Computed values

r²SCAN+D4 run on BiBrCl2 (P21/c) finished: formation energy per atom = -1.1 eV/atom
r2SCAN run on cubic PdBa2TeO6 (Fm-3m, no. 225) finished: formation energy per atom = -1.9 eV/atom
r2SCAN run on vacancy-ordered double perovskite rubidium hexabromopalladate (Fm-3m, no. 225) finished: formation energy per atom = -1.1 eV/atom
r2SCAN run on tetragonal Au3Pd4Tb (I4/mmm, no. 139) finished: formation energy per atom = -0.5 eV/atom
LAK run on diamond cubic silicon finished: formation energy per atom = 0.0 eV/atom
r²SCAN+rVV10 run on hexagonal NaK2Sb (P63/mmc, no. 194) finished: formation energy per atom = -0.6 eV/atom
r2SCAN run on Cs2AgBiCl6 double perovskite (Fm-3m) finished: formation energy per atom = -1.6 eV/atom
PBE run on Y4Ir (P4/nbm) finished: formation energy per atom = -0.3 eV/atom
r2SCAN run on cubic nickel chromite (Fd-3m, no. 227) finished: formation energy per atom = -2.0 eV/atom [observed: formation enthalpy -1375.7 kJ/mol (cubic, 298 K)]
r²SCAN+rVV10 run on triclinic Co2Cs8S6Br3 (P1, no. 1) finished: formation energy per atom = -1.3 eV/atom
r2SCAN run on Mn2WAl (Fm-3m) finished: formation energy per atom = -0.1 eV/atom
PBE run on orthorhombic lithium pertechnetate (Cmcm, no. 63) finished: formation energy per atom = -1.7 eV/atom
r2SCAN run on hexagonal barium titanium selenide (P63/mmc, no. 194) finished: formation energy per atom = -1.7 eV/atom
r²SCAN+rVV10 run on rhombohedral germylrubidium (R3m, no. 160) finished: formation energy per atom = -0.2 eV/atom
r²SCAN+rVV10 run on CsLi3Mn4Sb4 (I4mm) finished: formation energy per atom = -0.5 eV/atom
r2SCAN run on ZrTiCu2 (P3m1) finished: formation energy per atom = -0.1 eV/atom
r²SCAN+U+rVV10 run on tetragonal vanadium tetrafluoride (I4/mmm, no. 139) finished: formation energy per atom = -3.0 eV/atom [observed: VF4 (P21/c): formation enthalpy -1340 kJ/mol]
PBE run on cubic CuOs3Ta4 (Im-3m, no. 229) finished: formation energy per atom = -0.2 eV/atom
PBE run on orthorhombic PbPdEu (Pnma, no. 62) finished: formation energy per atom = -0.6 eV/atom
PBE run on hexagonal potassium bismuthide (P63/mmc, no. 194) finished: formation energy per atom = -0.4 eV/atom [observed: formation enthalpy -226.4 kJ/mol]
r2SCAN run on HfGeS (I4/mmm) finished: formation energy per atom = -1.1 eV/atom
r2SCAN run on GaNaSi2O6 clinopyroxene finished: formation energy per atom = -2.7 eV/atom
r2SCAN run on triclinic ZrGdTeI5 (P1, no. 1) finished: formation energy per atom = -1.3 eV/atom
r2SCAN run on tetragonal Be2Rh4CaGe2 (I4/mmm, no. 139) finished: formation energy per atom = -0.7 eV/atom
r2SCAN run on tetragonal Al4MoBaGe2 (P4/mmm, no. 123) finished: formation energy per atom = -0.2 eV/atom
r2SCAN run on trigonal Ir2Ba2Li2O9 (P-3m1, no. 164) finished: formation energy per atom = -1.7 eV/atom
r2SCAN run on NaLuPb (P63/mmc) finished: formation energy per atom = -0.4 eV/atom
r²SCAN+rVV10 run on SrCaCr2O4 (P4/mmm) finished: formation energy per atom = -2.6 eV/atom
r²SCAN+rVV10 run on cubic TlRbS (F-43m, no. 216) finished: formation energy per atom = -0.7 eV/atom
r2SCAN run on hexagonal CrTiSi (P-62m, no. 189) finished: formation energy per atom = -0.6 eV/atom
r²SCAN+rVV10 run on BiAuTe2 (Pnma) finished: formation energy per atom = -0.1 eV/atom
r2SCAN run on orthorhombic In11Sr3 (Immm, no. 71) finished: formation energy per atom = -0.4 eV/atom